crystal & space group & theory & volume per atom [Å³ per atom] \\
\hline
Si3CGe2 & #119 & PET-OMat-S (machine-learned potential) & 17 \\